Computed values

With rVV10, we obtain for CH7N7O4 (space group Pc) (remark: doubtful: the cell isn't fully relaxed) a harmonic average of the effective mass of holes over crystal directions of 4.504 m_0.
With PBEsol, we obtain for Mg₃Zn₃S₅Se (space group No. 1) (uniaxial strain ε = +2.4% along [100]) a harmonic average of the effective mass of holes over crystal directions of 0.516 m_0, a strain energy of 2.357 meV per atom and an applied uniaxial stress (σ > 0 for tension) of 1.553 GPa.